Calculated properties

## monoclinic Al1 As8 Ga4 In3 [Pm, no. 6], -1% biaxial strain in the (010) plane
DFT (r2SCAN) results
first-shell In bond distance (max.): 2.620 Å
strain along the (010) plane normal: 0.665 %